Simulation summary

crystal	space group	functional	result
Tm2Re3Si5	P4/mnc, no. 128	r²SCAN	states at the Fermi level per eV per atom of its element (Tm 5d) 0.35; states at the Fermi level per eV per atom of its element (Re 5d) 0.64; states at the Fermi level per eV per atom of its element (Si 3p) 0.14
V2W3Mo	C2/m	r²SCAN	interband ε2 (0.5 eV) 66; interband ε2 (0.75 eV) 41; interband ε2 (1 eV) 36; interband ε2 (1.25 eV) 36; interband ε2 (1.5 eV) 32; interband ε2 (2 eV) 25